compound, space group, functional, remark, mixing energy relative to GeO2 and SiO2 in the Ama2 structure [meV/atom]
SiGeO4, Cc, DFT (LDA), doubtful: it includes the strain energy of another functional's geometry, 12.30